Computed values

r2SCAN gives Ba2Pt3RhSn4 (P-4m2, No. 115) a hyperbolic window width of 0.00 eV and a mean imaginary part of the interband dielectric function from 800 to 2500 nm of 37.

r2SCAN predicts that Mg2PdSr2 (C2/c, No. 15) has a hyperbolic window width of 0.00 eV and a mean imaginary part of the interband dielectric function from 800 to 2500 nm of 38.

r2SCAN predicts that Ga5IrSc6 (Cmmm, No. 65) has a hyperbolic window width of 0.00 eV and a mean imaginary part of the interband dielectric function from 800 to 2500 nm of 40.

r2SCAN gives Ca2In8Rh (P4/mmm, No. 123) a hyperbolic window width of 0.00 eV and a mean imaginary part of the interband dielectric function from 800 to 2500 nm of 61.

r2SCAN predicts that Sr4NiZn3 (Pmm2) has a hyperbolic window width of 0.00 eV and a mean imaginary part of the interband dielectric function from 800 to 2500 nm of 32.

r2SCAN gives Hf2NbPd (P4/mmm, No. 123) a hyperbolic window width of 0.00 eV and a mean imaginary part of the interband dielectric function from 800 to 2500 nm of 44.

r2SCAN predicts that GeNi2Y (P63/mmc, No. 194) has a hyperbolic window width of 0.00 eV and a mean imaginary part of the interband dielectric function from 800 to 2500 nm of 14.

r2SCAN predicts that Au6BaSn4 (P-6, No. 174) has a hyperbolic window width of 0.00 eV and a mean imaginary part of the interband dielectric function from 800 to 2500 nm of 65.